{"formula": "gas-phase oxidative addition of SiH4 to MoI4 to form MoH(SiH3)I4", "xc": "PBE0-D3(BJ)//ωB97X-D3(BJ)", "remark": "the same calculation in ωB97M-V missed its lab check on activation energies; part of the path wasn't followed, so the barrier may be higher", "transition-state enthalpy at 298 K (relative to the separated reactants, singlet path) [kJ/mol]": 139.0}
{"formula": "gas-phase reaction WCl5 + N2H4 → W(NH2NH)Cl4 + HCl", "xc": "PBE0-D3(BJ)//ωB97X-D3(BJ)", "remark": "the same calculation in ωB97M-V missed its lab check on activation energies; a lower saddle may exist; a far lower saddle may exist; strong spin-orbit coupling is left out", "transition-state enthalpy at 298 K (relative to the separated reactants, doublet path, step 2 of 2) [kJ/mol]": -59.9}
{"formula": "gas-phase reaction RhCl(PF3)2 + N2H4 → Rh(NH2NH)(PF3)2 + HCl", "xc": "PW6B95-D3(BJ)//ωB97X-D3(BJ)", "remark": "the same calculation in ωB97M-V missed its lab check on activation energies", "transition-state enthalpy at 298 K (relative to the separated reactants, singlet path, step 1 of 2) [kJ/mol]": -51.2}
{"formula": "gas-phase oxidative addition Ru(chd)(CO)2 + H2 → RuH2(chd)(CO)2", "case": "chd: 1,3-cyclohexadiene", "xc": "PW6B95-D3(BJ)//ωB97X-D3(BJ)", "remark": "the same calculation in ωB97M-V missed its lab check on activation energies; a lower saddle may exist", "transition-state enthalpy at 298 K (relative to the separated reactants, singlet path, step 2 of 2) [kJ/mol]": -31.6}
{"formula": "the gas-phase ligand exchange SiCl4 + AlH3 → SiHCl3 + AlH2Cl", "xc": "r2SCAN-D4//ωB97X-D3(BJ)", "remark": "not checked against measurements", "transition-state enthalpy at 298 K (relative to the separated reactants, singlet path, step 2 of 2) [kJ/mol]": -3.6}
{"formula": "formation of RhOCl(CO)2 and N2 from RhCl(CO)2 and N2O by gas-phase O-atom transfer", "xc": "CCSD(T)//ωB97X-D3(BJ)", "remark": "the same calculation in ωB97M-V missed its lab check on activation energies; part of the path wasn't followed, so the barrier may be higher; its basis overbinds saddles with such heavy atoms, so the barrier is probably too low", "transition-state enthalpy at 298 K (relative to the separated reactants, triplet path) [kJ/mol]": 187.8}
{"formula": "gas-phase silylation IrCp(CO)2 + SiH4 → Ir(SiH3)(CO)2 + CpH", "xc": "PW6B95-D3(BJ)//ωB97X-D3(BJ)", "remark": "not checked against measurements; a lower saddle may exist", "transition-state enthalpy at 298 K (relative to the separated reactants, singlet path, step 1 of 2) [kJ/mol]": 119.2}
{"formula": "the gas-phase insertion TiBr4 + SiCl2 → Ti(SiBrCl2)Br3", "xc": "r2SCAN-D4//ωB97X-D3(BJ)", "remark": "the same calculation in ωB97M-V missed its lab check on activation energies; part of the path wasn't followed, so the barrier may be higher", "transition-state enthalpy at 298 K (relative to the separated reactants, singlet path) [kJ/mol]": 16.3}
{"formula": "gas-phase silylation Ir(acac)(CO)2 + SiHCl3 → Ir(SiCl3)(CO)2 + Hacac", "case": "Hacac: acetylacetone (enol), acac: acetylacetonate", "xc": "PBE0-D3(BJ)//ωB97X-D3(BJ)", "remark": "not checked against measurements", "transition-state enthalpy at 298 K (relative to the separated reactants, singlet path, step 1 of 2) [kJ/mol]": 49.3}
{"formula": "the gas-phase ligand exchange BBr3 + AlCl3 → BBr2Cl + AlBrCl2", "xc": "CCSD(T)//ωB97X-D3(BJ)", "remark": "not checked against measurements; its basis overbinds saddles with such heavy atoms, so the barrier is probably too low", "transition-state enthalpy at 298 K (relative to the separated reactants, singlet path, step 1 of 2) [kJ/mol]": -20.5}
{"formula": "gas-phase ligand exchange between NbCl5 and AlH(CH3)2 to form NbHCl4 and Al(CH3)2Cl", "xc": "PW6B95-D3(BJ)//ωB97X-D3(BJ)", "remark": "not checked against measurements", "transition-state enthalpy at 298 K (relative to the separated reactants, singlet path, step 2 of 2) [kJ/mol]": -120.4}
{"formula": "the gas-phase ligand exchange Co(CH2CHCH2)(CO)3 + Al(CH3)2Cl → CoCl(CO)3 + Al(CH2CHCH2)(CH3)2", "xc": "PBE0-D3(BJ)//ωB97X-D3(BJ)", "remark": "not checked against measurements; DFT didn't confirm the whole path", "transition-state enthalpy at 298 K (relative to the separated reactants, singlet path, step 1 of 2) [kJ/mol]": 59.8}
{"formula": "the gas-phase ligand exchange IrF6 + Al(CH3)3 → Ir(CH3)F5 + Al(CH3)2F", "xc": "ωB97M-V//ωB97X-D3(BJ)", "remark": "not checked against measurements; strong spin-orbit coupling is left out", "transition-state enthalpy at 298 K (relative to the separated reactants, quartet path, step 2 of 2) [kJ/mol]": -201.5}
{"formula": "gas-phase oxidative addition of SiH4 to RhCl3 to form RhH(SiH3)Cl3", "xc": "r2SCAN-D4//ωB97X-D3(BJ)", "remark": "the same calculation in ωB97M-V missed its lab check on activation energies; a ground state's spin is unsure", "transition-state enthalpy at 298 K (relative to the separated reactants, singlet path, step 1 of 2) [kJ/mol]": -54.0}
{"formula": "VOCl3 + BH3 → VH(BH2O)Cl3 (addition, gas phase)", "xc": "PBE0-D3(BJ)//ωB97X-D3(BJ)", "remark": "not checked against measurements; one step's saddle wasn't found in DFT", "transition-state enthalpy at 298 K (relative to the separated reactants, singlet path, step 2 of 2) [kJ/mol]": -12.4}
{"formula": "the gas-phase ligand exchange Ni(CH2CHCH2)Cp + AlCl3 → NiCpCl + Al(CH2CHCH2)Cl2", "xc": "PW6B95-D3(BJ)//ωB97X-D3(BJ)", "remark": "not checked against measurements; spin-contaminated", "transition-state enthalpy at 298 K (relative to the separated reactants, singlet path, step 1 of 2) [kJ/mol]": -42.9}
{"formula": "gas-phase silylation Ir(Me-amd)(CO)2 + SiH4 → Ir(SiH3)(CO)2 + HMe-amd", "case": "HMe-amd: N,N'-dimethylacetamidine, Me-amd: N,N'-dimethylacetamidinate", "xc": "PW6B95-D3(BJ)//ωB97X-D3(BJ)", "remark": "not checked against measurements", "transition-state enthalpy at 298 K (relative to the separated reactants, singlet path, step 1 of 2) [kJ/mol]": 41.3}
{"formula": "gas-phase reaction Ru(C2H5)Cp(CO)2 + B(OH)(OSiH3)2 → Ru(OB(OSiH3)2)Cp(CO)2 + C2H6", "case": "second reactant: a molecular model of boron's hydroxyl; surface modeled: silica", "xc": "r2SCAN-D4//ωB97X-D3(BJ)", "remark": "not checked against measurements", "transition-state enthalpy at 298 K (relative to the separated reactants, singlet path, step 2 of 2) [kJ/mol]": 147.7}
{"formula": "gas-phase ligand exchange Ru(EtCp)(dmpd) + AlH3 → RuH(EtCp) + AlH2(dmpd)", "case": "dmpd: 2,4-dimethylpentadienyl", "xc": "PW6B95-D3(BJ)//ωB97X-D3(BJ)", "remark": "not checked against measurements; one step's saddle wasn't found in DFT", "transition-state enthalpy at 298 K (relative to the separated reactants, singlet path, step 1 of 2) [kJ/mol]": 2.0}
{"formula": "formation of MoO2 and CO2 from MoO3 and CO by gas-phase O-atom transfer", "xc": "r2SCAN-D4//ωB97X-D3(BJ)", "remark": "the same calculation in ωB97M-V missed its lab check on activation energies; the saddle lies below the separated products; part of the path wasn't followed, so the barrier may be higher", "transition-state enthalpy at 298 K (relative to the separated reactants, singlet path) [kJ/mol]": -71.4}
{"formula": "gas-phase ligand exchange Cu(Me-amd) + AlCl3 → CuCl + Al(Me-amd)Cl2", "case": "Me-amd: N,N'-dimethylacetamidinate", "xc": "r2SCAN-D4//ωB97X-D3(BJ)", "remark": "not checked against measurements", "transition-state enthalpy at 298 K (relative to the separated reactants, singlet path, step 2 of 2) [kJ/mol]": -232.1}
{"formula": "gas-phase silylation Pt(acac)2 + SiH4 → Pt(SiH3)(acac) + Hacac", "case": "Hacac: acetylacetone (enol), acac: acetylacetonate", "xc": "PBE0-D3(BJ)//ωB97X-D3(BJ)", "remark": "not checked against measurements; a far lower saddle may exist", "transition-state enthalpy at 298 K (relative to the separated reactants, singlet path, step 2 of 2) [kJ/mol]": 41.2}
{"formula": "gas-phase ligand exchange between SiBr4 and AlH3 to form SiHBr3 and AlH2Br", "xc": "ωB97M-V//ωB97X-D3(BJ)", "remark": "not checked against measurements", "transition-state enthalpy at 298 K (relative to the separated reactants, singlet path, step 1 of 2) [kJ/mol]": 2.0}
{"formula": "gas-phase reaction RuO4 + Si(NH2)(OSiH3)3 → RuO3(OSi(OSiH3)3)(NH2)", "case": "second reactant: a molecular model of an amino group on oxide; surface modeled: silicon oxynitride", "xc": "r2SCAN-D4//ωB97X-D3(BJ) (ωB97X-V for some structures)", "remark": "not checked against measurements; one step's saddle wasn't found in DFT", "transition-state enthalpy at 298 K (relative to the separated reactants, singlet path, step 2 of 2) [kJ/mol]": 65.3}